First-principles data

We ran r2SCAN+D3 on tetragonal FeCuSe₂ (space group P-42m, tetragonal) (remark: D3 may have made this false) and found that its formation enthalpy is -0.37 eV atom⁻¹.